* H interstitial near the amorphous HfO2/amorphous In3GaZn2O8 interface, site in a-In3GaZn2O8 at 7.0 Å from interface no. 2, bound to 1 O in the +1 state and to 2 In in the -1 state: HISS (remark: one site in one model; one charge is only metastable; the glass itself may hold the carrier; its depth differs with its charge; the same calculation in HSE06 missed its lab check) +1/-1 trap level above the valence band edge of amorphous In3GaZn2O8 3.68 eV
* Ir(111) with a quarter monolayer of O adsorbed at fcc hollows in a (2×2) pattern, S atom (bonded to 3 Ir of the surface) of adsorbed atomic S, 0.98 nm⁻² coverage: RPBE ΔSCF on r2SCAN+rVV10 geometries (remark: not checked against measurements) shift in S 2p3/2 core ionisation energy (binding energy plus adsorbate-free surface work function) relative to sulfur attached to 2 H in H2S gas -2.68 eV
* gas-phase dissociative ionization e⁻ + Zn(OH)(Me-amd) → Zn(Me-amd) + OH⁺ + 2 e⁻, Me-amd: N,N'-dimethylacetamidinato: r2SCAN-D4//ωB97X-D3(BJ) (remark: not checked against measurements) thermochemical onset at 0 K 17.11 eV
* pair of neutral Rb and Mo atoms in vacuum, unrestricted formalism, lowest electronic state obtained: scalar-relativistic r2SCAN excess of α over β electrons at an interatomic distance of 0.8 Å 1, excess of α over β electrons at an interatomic distance of 0.9 Å 1, excess of α over β electrons at an interatomic distance of 1 Å 3, excess of α over β electrons at an interatomic distance of 1.1 Å 3, excess of α over β electrons at an interatomic distance of 1.2 Å 3, excess of α over β electrons at an interatomic distance of 1.3 Å 3
* gaseous [GaF]2: PBE0-D3(BJ) r(Ga-F) between the central atom and the ligand 2.018 angstrom, q(Ga) of the central atom, IAO 0.55 e, QTAIM atomic charge q(Ga) at the central atom 0.81 e, M–M distance, where M is the central atom 3.177 angstrom
* fragmentation of surface-bound Al(N(CH3)2)(acac) into Al(N(CH3)2) and acetylacetonate adsorbates on CoAl(110) terminated by aluminum and cobalt, acac: acetylacetonate: optB88-vdW//rev-vdW-DF2 (remark: the same calculation in rev-vdW-DF2 missed its lab check; DFT didn't follow the whole path) transition-state energy relative to the adsorbed reactant 1.19 eV
* amorphous gallium-zinc oxide (2:1 Ga:Zn), O atom (bonded to 3 Ga at 1.86 to 1.94 Å), sample 2, generated by quenching, no defect introduced: LAK on r2SCAN geometries (remark: such values missed their lab check; a learned potential made the glass) electric quadrupole coupling constant C_Q of the O-17 nucleus 5.75 MHz
* hexagonal Sn3Hf5 (P6_3/mcm), geometry optimized at the r²SCAN level: r2SCAN + spin-orbit coupling ballistic conductance per unit area across the (0001) plane 0.344 ×10¹⁵ S/m², ballistic conductance per unit area across the (10-10) plane 0.213 ×10¹⁵ S/m², ballistic conductance per unit area across the (11-20) plane 0.211 ×10¹⁵ S/m², ballistic conductance per unit area across the (10-11) plane 0.309 ×10¹⁵ S/m²
* asymmetric Σ17 61.9° (1 -5 5)/(-7 -1 1) GB in fluorite-type CoSi2 with interstitial O, stability rank 2 (of 77 sites, from the most stable down) by ML interatomic potential, 0.99 solute atoms per nm² of area: r²SCAN (remark: may depend on the cell's size) d_min(O-Si) 1.73 angstrom, atomic volume of the O solute (Voronoi) 12.4 Å3
* H-adsorbed diamond(100) (θ = 7.9 H/nm², clean starting surface: 2×1, symmetric dimers), periodic surface cell, 1.01 nm² in area: r2SCAN+rVV10 (remark: r2SCAN+rVV10's magnetism here may be an artefact) mean net atomic charge (Bader) of added H with 1 C neighbours 0.01 e, d(H-C), mean for added H bonded to 1 C 1.091 angstrom
* gas-phase dissociation MoH2F4⁺ (rearranged) → MoH2F3⁺ (rearranged) + F: ωB97M-V//ωB97X-D3(BJ) (remark: not checked against measurements) E_diss at 0 K 4.17 eV
* hydroxylated m-HfO2(-111) with 2.3 terminal and 2.3 bridging OH groups per nm², reaction O-H* + SiMe3(NC4H8) → O-SiMe3* + pyrrolidine (first ligand exchange), slab model with a 1.31 nm² lateral cell: rev-vdW-DF2//r2SCAN+rVV10 (remark: r2SCAN+rVV10 missed its lab check on barriers; a lower path may exist; the barrier may be largely the molecule's release from another site) forward reaction barrier from the adsorbed state 0.91 eV, ΔETS with reactants at infinite separation as reference -0.16 eV, reverse barrier height with respect to the products in their adsorbed state 1.13 eV, overall energy barrier including desorption (largest rise from any state to a later one) 0.91 eV
* amorphous gallium-zinc oxide (5:1 Ga:Zn), O atom (of those within 4 Å) whose 1s level changes most at an O vacancy (charge 0): r2SCAN ΔSCF (remark: not checked against measurements; a learned potential made the glass) ΔEB(O 1s) relative to the O average in the defect-free film (mean of 7 sites) -0.61 eV, lowest O 1s core-level shift among 7 sites, relative to the mean O 1s binding energy of the defect-free film -1.35 eV, O 1s chemical shift with respect to the average O 1s binding energy in the defect-free film, highest of 7 sites -0.04 eV, 1σ spread of the O 1s core-level binding-energy shift over 7 sites 0.53 eV
* self-trapped holes (a peroxide at charge +2) in amorphous InGaZnO4, on atoms within a few Å of an O site at the top of the valence band, originally bonded to Zn at 1.89 Å, Zn at 1.98 Å, Zn at 2.00 Å, Zn at 2.00 Å: DD-PBE0 (remark: a learned potential made the glass; not checked against measurements, and a related check on crystals missed; one site in one model) (+2/0) CTL below the CBM 1.99 eV, (+2/0) CTL above the VBM 1.36 eV
* AlH3I on Al-terminated gamma-TiAl(110): RPBE//rev-vdW-DF2 (remark: the same calculation in rev-vdW-DF2 missed its lab check; a bond is so stretched that an adsorbate may be little more than its pieces) reaction energy of formation from solid aluminum, gaseous HI and gaseous H2 -1.95 eV
* M-phase (P21/c) Hf0.5Zr0.5O2 (010) film with 6 layers of metal ions and vacuum on both sides, hafnium and zirconium occupying alternate planes, 4 H2O added to each face of the 27 Å² cell: one-shot HSE06 on r2SCAN+rVV10 orbitals and geometries (remark: not checked against measurements; some molecules are loosely bound and turn easily; sensitive to the arrangement of H; the k-mesh can miss a band edge) depth of the bulk conduction band minimum below the higher of the two surface vacuum levels 2.10 eV, depth of the bulk conduction band minimum below vacuum on the lower-vacuum-level side 0.92 eV